r²SCAN+rVV10 gives ThCoH4 (P2_1/m, no. 11) a D_calc of 8.85 g cm⁻³, an energy above the convex hull of competing phases of 19 meV atom⁻¹, a cohesive energy of 3.90 eV/atom and a density of states at the Fermi level of 0.07 per eV per atom.

r2SCAN predicts that LiMo6S8 (P1, no. 1) has a D_calc of 5.09 g cm⁻³, a cohesive energy of 4.82 eV/atom and a density of states at the Fermi level of 0.554 per eV per atom.

r²SCAN+rVV10 predicts that molybdenum borosilicide T2 phase has a D_calc of 8.79 g cm⁻³, an energy above the convex hull of competing phases of 4 meV atom⁻¹, a cohesive energy of 6.36 eV/atom and a density of states at the Fermi level of 0.57 per eV per atom. Experimentally, it has a density of 8.8 g/cm³ (T2, tetragonal D8).

r²SCAN+rVV10 predicts that CsLaS2 (R-3m, no. 166) has a D_calc of 4.32 g cm⁻³, an energy above the convex hull of competing phases of -128 meV atom⁻¹ and a cohesive energy of 4.98 eV/atom.

PBE predicts that Pa3Ta (Pm-3m) has a D_calc of 15.13 g cm⁻³, an energy above the convex hull of competing phases of 222 meV atom⁻¹, a cohesive energy of 7.02 eV/atom and a density of states at the Fermi level of 1.66 per eV per atom.

PBE gives ZrNi2As (Fm-3m, no. 225) a D_calc of 8.13 g cm⁻³, an energy above the convex hull of competing phases of 312 meV atom⁻¹, a cohesive energy of 5.05 eV/atom and a density of states at the Fermi level of 0.42 per eV per atom.

PBE predicts that Ca3Mg (Pm-3m) has a D_calc of 1.65 g cm⁻³, a cohesive energy of 1.82 eV/atom and a density of states at the Fermi level of 1.32 per eV per atom.

r2SCAN gives Ag2CoO2 (P-3m1, no. 164) a D_calc of 8.37 g cm⁻³, an energy above the convex hull of competing phases of 9 meV atom⁻¹, a cohesive energy of 4.02 eV/atom and a density of states at the Fermi level of 0.30 per eV per atom.